Relaxed structures from a DFT study of these cases:
- Hf in place of one Co atom in the top plane of the Co/Si-terminated CoSi2(110) surface
- Hf in place of one Co atom 1.9 Å below the Co/Si-terminated CoSi2(110) surface
- Hf in place of one Co atom 3.8 Å below the Co/Si-terminated CoSi2(110) surface

They can include metastable forms, forms that only their symmetry keeps from distorting, and reference structures, such as a clean host or a free molecule. Many lattices were held, and may come from another functional. Learned potentials proposed many of the starting structures, and made any amorphous part.

A slab (23 Co, 1 Hf and 48 Si atoms), relaxed in rev-vdW-DF2 with the first 24 atoms held:
72
Lattice="9.2596 0 0 -3.0865 8.73 0 0 0 23" pbc="T T F"
Si 0.772 1.091 5.5
Co 3.086 1.091 5.5
Si 5.401 1.091 5.5
Co 0 3.274 5.5
Si 2.315 3.274 5.5
Si 6.945 3.274 5.5
Si -0.772 5.456 5.5
Si 3.858 5.456 5.5
Co 6.173 5.456 5.5
Si 0.772 7.639 5.5
Co 3.086 7.639 5.5
Si 5.402 7.639 5.5
Co 0 0 7.39
Si 2.315 0 7.39
Si 6.945 0 7.39
Si -0.772 2.183 7.39
Si 3.858 2.183 7.39
Co 6.173 2.183 7.39
Si 0.772 4.365 7.39
Co 3.087 4.365 7.39
Si 5.401 4.365 7.39
Si -2.315 6.548 7.39
Co 0 6.548 7.39
Si 2.315 6.548 7.39
Si 0.755 1.067 9.329
Co 3.077 1.085 9.278
Si 5.399 1.091 9.286
Co -0.002 3.262 9.277
Si 2.313 3.27 9.274
Si 6.944 3.276 9.286
Si -0.77 5.453 9.286
Si 3.861 5.46 9.274
Co 6.175 5.467 9.278
Si 0.775 7.638 9.285
Co 3.097 7.644 9.277
Si 5.419 7.662 9.329
Si 2.315 0.003 11.18
Si -0.767 2.182 11.18
Si 3.864 2.185 11.161
Co 6.176 2.181 11.164
Si 0.774 4.37 11.16
Co 3.088 4.364 11.156
Si 5.401 4.359 11.161
Co -0.001 6.548 11.164
Si 2.311 6.544 11.16
Si 6.942 6.547 11.18
Si 3.861 8.726 11.18
Co 0.001 -0.001 11.307
Co 3.097 1.109 13.02
Co 0.018 3.286 13.018
Co 6.16 5.441 13.02
Co 3.081 7.618 13.019
Si 5.423 1.094 13.076
Si 2.33 3.291 13.084
Si 6.95 3.252 13.076
Si 3.848 5.436 13.083
Si -0.772 5.475 13.076
Si 0.754 7.633 13.076
Si 0.76 1.071 13.284
Si 5.417 7.657 13.284
Si 3.914 2.194 14.938
Si 5.409 4.31 14.938
Si 0.77 4.418 14.937
Co 3.09 4.363 14.931
Si 2.266 6.532 14.938
Si 2.545 0.136 15.026
Co 6.249 2.129 14.958
Si -0.714 2.445 15.026
Si 6.894 6.286 15.026
Co -0.069 6.597 14.957
Si 3.63 8.589 15.026
Hf 0.001 0 15.779

A slab (23 Co, 1 Hf and 48 Si atoms), relaxed in rev-vdW-DF2 with the first 24 atoms held:
72
Lattice="9.2596 0 0 -3.0865 8.73 0 0 0 23" pbc="T T F"
Si 0.772 1.091 5.5
Co 3.086 1.091 5.5
Si 5.401 1.091 5.5
Co 0 3.274 5.5
Si 2.315 3.274 5.5
Si 6.945 3.274 5.5
Si -0.772 5.456 5.5
Si 3.858 5.456 5.5
Co 6.173 5.456 5.5
Si 0.772 7.639 5.5
Co 3.086 7.639 5.5
Si 5.402 7.639 5.5
Co 0 0 7.39
Si 2.315 0 7.39
Si 6.945 0 7.39
Si -0.772 2.183 7.39
Si 3.858 2.183 7.39
Co 6.173 2.183 7.39
Si 0.772 4.365 7.39
Co 3.087 4.365 7.39
Si 5.401 4.365 7.39
Si -2.315 6.548 7.39
Co 0 6.548 7.39
Si 2.315 6.548 7.39
Si 0.79 1.111 9.256
Co 3.101 1.1 9.268
Si 5.413 1.096 9.295
Co -0.004 3.28 9.301
Si 2.31 3.288 9.298
Si 6.943 3.261 9.295
Co 6.17 5.44 9.269
Si -0.763 5.46 9.29
Si 3.843 5.456 9.298
Si 0.771 7.629 9.29
Co 3.079 7.64 9.301
Si 5.389 7.615 9.256
Si -2.291 6.527 11.141
Co -3.055 8.708 11.087
Si -0.745 8.714 11.141
Si -0.767 2.172 11.187
Si 3.85 2.212 11.154
Co 6.176 2.18 11.197
Co 3.042 4.396 11.206
Si 5.371 4.362 11.153
Co 0.036 6.522 11.207
Si 3.87 8.729 11.187
Si 0.726 4.311 11.261
Si 2.35 6.608 11.261
Si 0.814 1.049 12.989
Co 3.096 1.114 12.988
Co 6.154 5.439 12.988
Si 5.455 7.612 12.988
Si 5.393 1.156 13.133
Si 2.282 3.297 13.117
Si 6.879 3.259 13.133
Si -0.79 5.436 13.096
Si 3.824 5.478 13.117
Si 0.784 7.662 13.095
Co -0.075 3.148 13.183
Co 3.181 7.751 13.184
Si 3.783 2.197 14.939
Si 5.362 4.43 14.939
Co -0.111 6.625 14.888
Si 2.28 0.13 14.957
Co 3.043 4.395 14.96
Si 0.729 4.468 14.992
Si 6.81 6.535 14.958
Si 2.203 6.552 14.992
Co 6.1 2.233 15.072
Hf 8.793 0.327 15.228
Si -1.016 2.92 15.381
Si 3.078 8.713 15.382

A slab (23 Co, 1 Hf and 48 Si atoms), relaxed in rev-vdW-DF2 with the first 24 atoms held:
72
Lattice="9.2596 0 0 -3.0865 8.73 0 0 0 23" pbc="T T F"
Si 0.772 1.091 5.5
Co 3.086 1.091 5.5
Si 5.401 1.091 5.5
Co 0 3.274 5.5
Si 2.315 3.274 5.5
Si 6.945 3.274 5.5
Si -0.772 5.456 5.5
Si 3.858 5.456 5.5
Co 6.173 5.456 5.5
Si 0.772 7.639 5.5
Co 3.086 7.639 5.5
Si 5.402 7.639 5.5
Co 0 0 7.39
Si 2.315 0 7.39
Si 6.945 0 7.39
Si -0.772 2.183 7.39
Si 3.858 2.183 7.39
Co 6.173 2.183 7.39
Si 0.772 4.365 7.39
Co 3.087 4.365 7.39
Si 5.401 4.365 7.39
Si -2.315 6.548 7.39
Co 0 6.548 7.39
Si 2.315 6.548 7.39
Si 0.757 1.07 9.326
Co 3.082 1.089 9.298
Si 5.398 1.099 9.286
Co 0 3.268 9.298
Si 2.313 3.27 9.276
Si 6.944 3.274 9.283
Si -0.763 5.455 9.286
Si 3.861 5.46 9.27
Co 6.178 5.464 9.261
Si 0.772 7.637 9.283
Co 3.092 7.646 9.261
Si 5.417 7.66 9.321
Si 6.948 0.002 11.143
Si 5.401 4.359 11.141
Si 2.31 6.545 11.141
Si -2.313 6.551 11.143
Si 2.327 0.029 11.219
Si -0.748 2.203 11.219
Si 3.848 2.167 11.208
Co 6.179 2.183 11.174
Si 0.762 4.35 11.208
Co 3.088 4.367 11.151
Co -0.001 6.553 11.174
Co 6.169 8.724 11.286
Co 6.179 5.455 12.978
Co 3.084 7.643 12.978
Co 3.034 1.135 13.137
Si 5.38 1.1 13.054
Co 0.06 3.238 13.136
Si 6.968 3.282 13.061
Si 2.376 3.359 13.065
Si -0.755 5.438 13.054
Si 3.865 5.466 13.071
Si 0.772 7.663 13.061
Si 0.712 1.006 13.207
Si 5.414 7.655 13.28
Co 6.217 2.162 14.896
Si 5.439 4.393 14.947
Si 6.947 6.361 14.946
Co -0.033 6.581 14.896
Si 2.329 6.592 14.947
Si 3.682 8.669 14.946
Si 4.035 2.202 15.028
Co 3.12 4.411 14.955
Si 0.732 4.538 15.028
Si 8.342 2.396 15.147
Si -0.521 8.663 15.148
Hf 1.537 2.174 15.502

A slab (23 Co, 1 Hf and 48 Si atoms), relaxed in rev-vdW-DF2 with the first 24 atoms held:
72
Lattice="9.2596 0 0 -3.0865 8.73 0 0 0 23" pbc="T T F"
Si 0.772 1.091 5.5
Co 3.086 1.091 5.5
Si 5.401 1.091 5.5
Co 0 3.274 5.5
Si 2.315 3.274 5.5
Si 6.945 3.274 5.5
Si -0.772 5.456 5.5
Si 3.858 5.456 5.5
Co 6.173 5.456 5.5
Si 0.772 7.639 5.5
Co 3.086 7.639 5.5
Si 5.402 7.639 5.5
Co 0 0 7.39
Si 2.315 0 7.39
Si 6.945 0 7.39
Si -0.772 2.183 7.39
Si 3.858 2.183 7.39
Co 6.173 2.183 7.39
Si 0.772 4.365 7.39
Co 3.087 4.365 7.39
Si 5.401 4.365 7.39
Si -2.315 6.548 7.39
Co 0 6.548 7.39
Si 2.315 6.548 7.39
Si 0.772 1.068 9.291
Co 3.087 1.091 9.276
Si 5.403 1.115 9.292
Co 0.014 3.264 9.262
Si 2.336 3.281 9.291
Si 6.955 3.279 9.272
Si -0.773 5.445 9.272
Si 3.859 5.468 9.273
Si 0.75 7.63 9.292
Co 3.071 7.65 9.265
Si 5.39 7.635 9.273
Co 6.172 5.457 9.385
Si 6.919 0.028 11.138
Si -0.746 2.155 11.133
Si 3.873 2.205 11.144
Si 0.806 4.35 11.133
Si 2.28 6.563 11.138
Si -0.788 8.709 11.144
Co 6.188 2.242 11.185
Co 3.135 4.398 11.183
Co -0.051 6.514 11.185
Co 6.158 8.673 11.183
Si 5.435 4.414 11.348
Si 6.909 6.5 11.348
Co 3.088 1.091 12.988
Co 0.121 3.188 12.962
Co 2.967 7.723 12.973
Si 0.778 1.007 13.106
Si 5.396 1.178 13.106
Si 7.07 3.2 13.079
Si 2.396 3.296 13.106
Si -0.66 5.363 13.079
Si 3.743 5.544 13.077
Si 0.689 7.615 13.106
Si 5.28 7.718 13.078
Hf 6.17 5.458 14.253
Si 6.858 0.03 14.921
Si -0.68 2.164 14.924
Si 0.82 4.285 14.924
Si 2.258 6.62 14.921
Si 2.39 0.106 14.98
Si 3.783 2.076 14.98
Co 6.235 2.274 14.953
Co 3.147 4.452 14.953
Co -0.065 6.458 14.953
Co 6.111 8.644 14.953
Si 5.001 3.802 16.042
Si -1.917 7.113 16.041

A slab (23 Co, 1 Hf and 48 Si atoms), relaxed in rev-vdW-DF2 with the first 24 atoms held:
72
Lattice="9.2596 0 0 -3.0865 8.73 0 0 0 23" pbc="T T F"
Si 0.772 1.091 5.5
Co 3.086 1.091 5.5
Si 5.401 1.091 5.5
Co 0 3.274 5.5
Si 2.315 3.274 5.5
Si 6.945 3.274 5.5
Si -0.772 5.456 5.5
Si 3.858 5.456 5.5
Co 6.173 5.456 5.5
Si 0.772 7.639 5.5
Co 3.086 7.639 5.5
Si 5.402 7.639 5.5
Co 0 0 7.39
Si 2.315 0 7.39
Si 6.945 0 7.39
Si -0.772 2.183 7.39
Si 3.858 2.183 7.39
Co 6.173 2.183 7.39
Si 0.772 4.365 7.39
Co 3.087 4.365 7.39
Si 5.401 4.365 7.39
Si -2.315 6.548 7.39
Co 0 6.548 7.39
Si 2.315 6.548 7.39
Si 0.771 1.077 9.286
Co 3.096 1.085 9.287
Si 5.415 1.122 9.302
Co 0.016 3.263 9.309
Si 2.328 3.279 9.286
Si 6.951 3.27 9.273
Si -0.766 5.452 9.273
Si 3.848 5.457 9.267
Co 6.169 5.459 9.317
Si 0.747 7.616 9.302
Si 5.398 7.648 9.267
Co 3.065 7.654 9.278
Si 6.948 0.04 11.129
Si 2.279 6.531 11.129
Si 2.328 0.005 11.165
Si -0.739 2.19 11.216
Si 3.858 2.168 11.165
Co 6.185 2.238 11.217
Si 0.775 4.331 11.216
Co 3.107 4.358 11.178
Si 5.422 4.405 11.225
Co -0.048 6.517 11.216
Si 6.914 6.515 11.225
Co -3.073 8.713 11.178
Si 3.919 5.48 13.005
Co 3.121 7.614 12.956
Si 5.4 7.573 13.005
Si 0.756 1.108 13.063
Co 3.091 1.088 13.083
Si 5.441 1.053 13.085
Si 6.922 3.218 13.101
Si 2.294 3.283 13.063
Si -0.727 5.496 13.101
Si 0.821 7.614 13.085
Co -0.048 3.307 13.18
Si 3.944 2.238 14.839
Co 3.227 4.423 14.817
Si -0.795 8.631 14.839
Co 6.166 8.578 14.817
Co 6.201 2.169 14.975
Co 0.022 6.526 14.975
Si 2.348 6.624 14.955
Si 3.797 8.673 14.955
Si -0.625 1.902 15.137
Si 1.085 4.32 15.136
Si 5.37 4.417 15.056
Si 6.885 6.559 15.053
Hf -1.402 4.265 15.505

A slab (23 Co, 1 Hf and 48 Si atoms), relaxed in rev-vdW-DF2 with the first 24 atoms held:
72
Lattice="9.2596 0 0 -3.0865 8.73 0 0 0 23" pbc="T T F"
Si 0.772 1.091 5.5
Co 3.086 1.091 5.5
Si 5.401 1.091 5.5
Co 0 3.274 5.5
Si 2.315 3.274 5.5
Si 6.945 3.274 5.5
Si -0.772 5.456 5.5
Si 3.858 5.456 5.5
Co 6.173 5.456 5.5
Si 0.772 7.639 5.5
Co 3.086 7.639 5.5
Si 5.402 7.639 5.5
Co 0 0 7.39
Si 2.315 0 7.39
Si 6.945 0 7.39
Si -0.772 2.183 7.39
Si 3.858 2.183 7.39
Co 6.173 2.183 7.39
Si 0.772 4.365 7.39
Co 3.087 4.365 7.39
Si 5.401 4.365 7.39
Si -2.315 6.548 7.39
Co 0 6.548 7.39
Si 2.315 6.548 7.39
Co 3.082 1.086 9.266
Si 5.387 1.115 9.283
Co -0.003 3.266 9.266
Si 2.318 3.278 9.285
Si 6.917 3.28 9.284
Si -0.744 5.45 9.284
Si 3.855 5.451 9.285
Co 6.176 5.462 9.265
Si 0.787 7.614 9.284
Co 3.092 7.644 9.266
Si 0.747 1.055 9.389
Si 5.427 7.674 9.39
Si 6.795 0.038 11.124
Si 8.401 2.31 11.124
Si -2.228 6.415 11.124
Si -0.618 8.692 11.124
Si 3.808 2.163 11.214
Co 6.096 2.236 11.215
Si 0.77 4.312 11.214
Co 3.086 4.365 11.198
Si 5.402 4.418 11.214
Co 0.076 6.493 11.218
Si 2.365 6.566 11.214
Hf -3.084 8.727 12.105
Co 2.977 1.017 13.076
Co -0.033 3.143 13.076
Si 2.343 3.313 13.116
Si 3.829 5.415 13.116
Co 6.207 5.583 13.077
Co 3.198 7.713 13.076
Si 5.355 1.134 13.162
Si 6.888 3.303 13.163
Si -0.713 5.425 13.165
Si 0.821 7.593 13.165
Si 0.989 1.4 14.041
Si 5.183 7.328 14.042
Si 3.787 2.124 15.038
Co 6.097 2.236 15.025
Si 0.738 4.274 15.037
Co 3.084 4.366 14.996
Si 5.433 4.451 15.038
Co 0.076 6.493 15.03
Si 2.388 6.608 15.037
Si 6.75 0.039 15.265
Si 8.385 2.351 15.266
Si -2.212 6.375 15.26
Si -0.577 8.69 15.26
Co -3.084 8.727 15.356

A slab (23 Co, 1 Hf and 48 Si atoms), relaxed in rev-vdW-DF2 with the first 24 atoms held:
72
Lattice="9.2596 0 0 -3.0865 8.73 0 0 0 23" pbc="T T F"
Si 0.772 1.091 5.5
Co 3.086 1.091 5.5
Si 5.401 1.091 5.5
Co 0 3.274 5.5
Si 2.315 3.274 5.5
Si 6.945 3.274 5.5
Si -0.772 5.456 5.5
Si 3.858 5.456 5.5
Co 6.173 5.456 5.5
Si 0.772 7.639 5.5
Co 3.086 7.639 5.5
Si 5.402 7.639 5.5
Co 0 0 7.39
Si 2.315 0 7.39
Si 6.945 0 7.39
Si -0.772 2.183 7.39
Si 3.858 2.183 7.39
Co 6.173 2.183 7.39
Si 0.772 4.365 7.39
Co 3.087 4.365 7.39
Si 5.401 4.365 7.39
Si -2.315 6.548 7.39
Co 0 6.548 7.39
Si 2.315 6.548 7.39
Co 0 3.348 9.233
Co 3.017 7.614 9.232
Co 3.05 1.064 9.318
Si 5.398 1.096 9.26
Si 2.326 3.268 9.26
Si 6.939 3.276 9.261
Si 3.867 5.447 9.26
Si -0.741 5.508 9.307
Co 6.187 5.5 9.318
Si 0.733 7.593 9.308
Si 0.717 1.059 9.419
Si 5.413 7.701 9.419
Si 3.986 2.126 11.094
Si -0.725 2.495 11.084
Si 5.497 4.263 11.094
Si 3.579 8.581 11.084
Si 0.943 4.295 11.187
Co 3.224 4.268 11.168
Si 2.438 6.409 11.186
Si -2.219 6.416 11.311
Co 0.112 6.468 11.272
Si -0.618 8.682 11.31
Co 6.318 2.079 11.512
Hf 8.962 0.21 12.024
Co 3.831 0.973 13.027
Co 0.425 2.913 13.046
Co 6.531 4.791 13.028
Co 3.567 7.358 13.045
Si 2.749 3.091 13.148
Si 4.175 5.107 13.148
Si -0.414 5.155 13.158
Si 1.174 7.401 13.158
Si 5.999 0.769 13.477
Si 1.626 0.946 13.473
Si 7.447 2.816 13.478
Si 5.823 6.88 13.472
Co -2.457 8.283 14.935
Si 1.182 4.043 14.999
Co 3.525 4.054 15.024
Co 0.384 6.275 14.977
Si 2.755 6.267 15
Si -0.175 1.828 15.142
Si -1.907 5.923 15.148
Si 4.39 8.284 15.141
Si -0.047 8.552 15.148
Si 4.365 1.866 15.172
Si 5.867 3.991 15.174
Co 6.748 1.775 15.324
